AM05 gives rhombohedral CuCo3Mo2 (space group R-3m) (remark: doubtful: it includes the strain energy of another functional's geometry) a formation energy of 0.10 eV per atom.

DFT (PBEsol) gives orthorhombic ordered GaP0.75As0.25 (space group Pmm2) a formation energy of -0.38 eV per atom.

hybrid DFT (HSE06) gives Zn2Hg2Se2STe (space group Pm) a formation energy of -0.52 eV per atom.

hybrid DFT (HSE06) gives Ta3B4 (space group Immm) a formation energy of -0.88 eV per atom.

DFT (r2SCAN) predicts that tetragonal CrLu2O6 (space group I-42m) has a formation energy of -2.97 eV per atom.

BEEF-vdW gives orthorhombic GaNb (space group Cmcm) a formation energy of -0.30 eV per atom.

hybrid DFT (HSE06) predicts that tetragonal RhIr2Fe (space group I-4m2) has a formation energy of -0.20 eV per atom.

DFT (PBEsol) gives NbNi2Al (space group P63/mmc) a formation energy of -0.47 eV per atom.